| Crystal | Space group | Case | Theory | K$_0$ [GPa] |
|---|---|---|---|---|
| ordered Mg$_{0.5}$Hg$_{0.5}$Se$_{0.5}$Te$_{0.5}$ | Pmm2 | at the lattice parameters of CdHgSeTe | PET-OMat-S (machine-learned potential) | 31 |